DFT results

Cu3AuCa2Ge4 (P-4m2), neutral copper on the germanium site (Cu_Ge) (site 3 of 3), 30-atom supercell, referenced to the pure elements by r2SCAN+SOC (remark: doubtful: it includes the strain energy of another functional's geometry) => ΔEf 1.22 eV
SrAg6Zn6 (C2/m), neutral Zn vacancy (site 1 of 3), 26-atom cell, from the pure elements by GAM (remark: doubtful: it includes the strain energy of another functional's geometry) => ΔEf 0.97 eV
SnGe2Si13 (Cm), neutral silicon monovacancy (V_Si) (site 3 of 9), 32-atom supercell, referenced to the pure elements by DFT-r2SCAN (remark: doubtful: it includes the strain energy of another functional's geometry) => ΔEf 3.45 eV
Al5Ga3N7As (Cm), neutral nitrogen monovacancy (V_N) (site 1 of 7), 32-atom supercell, referenced to the pure elements by MACE-MPA-0 (machine-learned potential) => ΔEf 4.98 eV
Pt5Ni3Si8 (Pm), neutral Si vacancy (site 7 of 8), 32-atom cell, from the pure elements by DFT-HSE06 (remark: doubtful: it includes the strain energy of another functional's geometry) => ΔEf 1.44 eV
NbTi3C2N2 (Pm), neutral titanium monovacancy (V_Ti) (site 2 of 4), 32-atom supercell, referenced to the pure elements by DFT-HSE06 (remark: doubtful: it includes the strain energy of another functional's geometry) => ΔEf 4.46 eV
Gd3AlO6 (Cmc21), neutral Cu interstitial, 40-atom cell, from the pure elements by DFT-HSE06 (remark: doubtful: it includes the strain energy of another functional's geometry) => ΔEf 4.95 eV
Mo2RhPt (P4/mmm), neutral Mo-on-Pt antisite, 32-atom cell, from the pure elements by r2SCAN+SOC (remark: doubtful: it includes the strain energy of another functional's geometry) => ΔEf 1.48 eV